Calculated properties

At the optB86b-vdW on r²SCAN geometries level, the point defect Zr_Si in Ti5Si3 in P6_3/mcm (remark: not checked against measurements) shows a dissolution energy of Zr with elemental bulk Zr and Si as reference states of 3.90 eV.

According to r²SCAN+rVV10//rev-vdW-DF2, solid Ba(C11H21N2)2 (C11H21N2 has SMILES CC(=CC(C)=NC(C)C)[N-]C(C)C) (molecular crystal, space group C2/c, 2 formula units per primitive cell, hypothetical packing copied from the Sr analogue) (remark: the same calculation in rev-vdW-DF2 missed its lab check on differences between like compounds; melting and decomposition are ignored; a very soft mode may overstate the entropy and pressure) has a log₁₀(P_sat/Pa) at 25 °C of -6.8, a log₁₀(P_sat/Pa) at 125 °C of -0.1, a log₁₀(P_sat/Pa) at 175 °C of 2.1, a log₁₀(P_sat/Pa) at 225 °C of 3.8 and an equilibrium sublimation temperature at p = 1 Torr of 449 K.

At the RPBE level, a single W adatom at a square-microfacet (A-type) step on the Cu(111) surface (remark: the same calculation in r2SCAN+rVV10 missed its lab check on barriers; the adatom is metastable, as it's lower once it enters or rearranges the surface) shows an upper-terrace surface diffusion activation energy, hop mechanism of 0.073 eV, an edge-diffusion activation barrier at the lower step edge (hop mechanism) of 0.388 eV, a hopping barrier for interlayer transport down the step, measured from the upper-edge site of 0.724 eV, an Ehrlich–Schwöbel barrier via hopping (saddle-point energy at the step minus that on the terrace) of 0.613 eV, an exchange barrier for interlayer transport down the step, measured from the upper-edge site of 0.030 eV and an Ehrlich–Schwoebel barrier for exchange (step-descent saddle energy minus terrace saddle energy) of -0.081 eV.

At the r²SCAN level, one impact of a neutral 50 eV Ar atom on α-quartz SiO2(0001) bearing 9.7 nm⁻² geminal silanols, OH-to-F exchanged at 9.7 nm⁻² (polar angle 0°, aim 0.1 Å from highest Si, trajectory clearing F at 1.3 Å above the top by 0.91 Å and Si at the top by 0.10 Å, T_slab = 0 K, at F_max on the projectile) (remark: not checked against measurements; one trajectory, not a mean) shows a potential energy V (zero for the slab at rest with the projectile far away) of 14.89 eV.

According to RPBE//rev-vdW-DF2, the reaction Ir(C2H4)2(acac)* → Ir(C2H4)(acac)* + C2H4* on Ir(211) precovered with 5.5 H per nm² (1.82 nm² cell, acac: acetylacetonate) (remark: DFT didn't follow the whole path; the reactant is unbound in this method, so this means little) has a reaction barrier measured from the adsorbed reactant of 0.26 eV.

At the RPBE on r²SCAN geometries level, the point defect Re_Rh in RhSi in Pnma (element-rich limits at μ_i = μ_i(pure element) or where a vacancy formation energy reaches zero, other compounds neglected) (remark: not checked against measurements) shows a solution energy of Re under Rh-rich conditions, relative to bulk Re of 1.58 eV and a solution energy of Re under Si-rich conditions, relative to bulk Re of 0.00 eV.

At the rev-vdW-DF2 level, CH3Br on the Si/Ti-terminated C54 TiSi2(131) surface (a < b < c setting) shows a d(Br_ads–Ti_surf), shortest of 2.65 Å, an internal C-H bond length of the adsorbate of 1.09 Å and an internal C-Br bond length of the adsorbate of 1.99 Å.

At the r²SCAN level, a B_Al-Si_Al pair in wurtzite AlN in P6_3mc (charge 0, C1 symmetry, atom: the defect's Si, with 4 N as neighbours) shows a largest eigenvalue of the on-site force-constant matrix (all other atoms held fixed) of 40.3 eV/Å², an on-site IFC (intermediate axis, other atoms fixed) of 29.2 eV/Å² and a lowest eigenvalue of the single-atom Hessian (all other atoms frozen) of 28.5 eV/Å².

According to LAK on r²SCAN geometries, an O atom (bonded to 3 Ga; 3.53 Å from the defect) (the lower in coupling of 2 such) at interstitial H (charge -1; as a hydroxyl; nearest metals Ga at 2.4 Å, Ga at 2.4 Å, Ga at 2.5 Å, Ga at 3.0 Å and Ga at 3.2 Å) in amorphous Ga2O3 (remark: such values missed their lab check; a learned potential made the glass; metals trap two of the electrons) has a ¹⁷O C_Q of 5.07 MHz.

At the rev-vdW-DF2 level, an ordered monolayer of the alcohol C8H18O (R-OH → RO* + ½ H2, R = octyl) on clean Ag(111) (1-molecule cell, 4.63 molecules/nm²) (remark: this kind of calculation missed its lab check; such tilts were far too large) shows a tail tilt angle θ from the surface normal of 38 deg.

According to PBEsol on HSE06 geometries, a F_O-V_Zr pair in zircon-type ZrSiO4 (charge 0, spin 1/2, about C1 symmetry, nucleus: O with 1 Si at 1.61 Å and 2 Zr at 2.14 to 2.28 Å, 2.71 Å from the atom with the most spin) (remark: this charge is never the stable one; the sign means little, as η is near 1) has a nuclear quadrupole coupling constant of ¹⁷O of -2.04 MHz.

At the LAK on r²SCAN geometries level, a Zn atom (bonded to 4 O; 3.26 Å from the defect) at an O vacancy holding one H (charge -1; as H on metal; the missing O was bonded to 1 Ga and 3 Zn; nearest metals Ga at 1.7 Å, Zn at 1.8 Å, Zn at 2.3 Å, Zn at 2.6 Å and Zn at 3.1 Å) in amorphous Ga-Zn mixed oxide with a molar Ga-to-Zn ratio of 1:5 (remark: such values missed their lab check; a learned potential made the glass; it may ionize in a larger cell; metals trap two of the electrons, and in HSE06 such forms are almost never as stable as charge +1) shows a C_Q (e²qQ/h) of ⁶⁷Zn of 20.4 MHz.